Simulation summary

Mg<sub>2</sub>SiSe<sub>4</sub> in Fd-3m, #227; r²SCAN (remark: doubtful); static permittivity: 13.4
AuAg3 in I4/mmm, -3% biaxial strain in the (001) plane; EAM (force field) (remark: without LO-TO splitting); top optical phonon: 172 cm-1
Ni2Al3 in P63/mmc; GGA-PBEsol; elastic constant C33: 161.9 GPa; elastic constant C44: 43.89 GPa; Poisson's ratio (Hill average): 0.377; longitudinal speed of sound in a polycrystal: 6.087 km/s; transverse speed of sound in a polycrystal: 2.707 km/s; elastic Debye temperature: 373.0 K
PtSnS<sub>2</sub>TeSe in C2/m, #12, +2.4% strain applied along the [010] axis; N12-SX; theoretical smallest direct gap: 1.056 eV